When a (110) surface slab of YPd2Sn (about 7 Å thick, with Au for the outermost Pd) is calculated with hybrid DFT (HSE06), the calculated band gap is 0.0 eV.

When a neutral cerium vacancy (VCe) (21-fold site) in CeNiB4 (space group I4/mmm) (24-atom cell) is calculated with DFT (PBEsol), the density of states within about 0.4 eV of the Fermi level is 0.937 states/eV per atom.

We ran DFT (r2SCAN) on Hf3Ir2CuAl3(10-10) (space group P-62m) (12.4 Å film) and found that its work function is 4.2 eV.

We ran hybrid DFT (HSE06) on V2Ru2Ga(010) (space group Cmcm) (10.6 Å film) and found that its calculated band gap is 0.0 eV.

When neutral antisite aluminum on the palladium sublattice (AlPd) (next to 4 Pd and 8 Pt) in Pt4Pd3Al (space group I4/mmm) (32-atom cell, from the pure elements) is calculated with DFT (r2SCAN), the formation energy is -2.4 eV.

When an ultrathin sheet of H3CdSI3 (space group P1) (1 layer) is calculated with DFT (LDA) (remark: doubtful), the ionization energy is 5.9 eV.

We ran hybrid DFT (HSE06) on a neutral indium vacancy (VIn) (4-fold site) in Sr3In7Ga4 (space group P-1) (28-atom cell, from the pure elements) (remark: doubtful: it includes the strain energy of another functional's geometry) and found that its formation energy is 0.6 eV.

We ran DFT (PBEsol) on Co substituting for Ni in Mg2NiO4 (space group Imma) (1 in 8) and found that its net spin moment of the cell is 1.05 μB and its largest spin moment on one atom is 0.711 μB.